| Compound | System | Theory | Remark | Smallest-magnitude principal value of the ¹¹⁹Sn hyperfine tensor [MHz] | ¹¹⁹Sn hyperfine A-tensor eigenvalue with the second-largest absolute value [MHz] | A(¹¹⁹Sn) principal value (largest in magnitude) [MHz] |
|---|---|---|---|---|---|---|
| tetragonal rutile tin dioxide | point defect Pt_Sn, charge +1, spin 1/2, about D2h symmetry, nucleus: Sn with 6 O at 2.06 to 2.07 Å, 5.87 Å from the atom with the most spin, mean of 4 alike | hybrid DFT (HSE06) | the isotropic part lacks core polarization | 2.19 | 2.39 | 2.40 |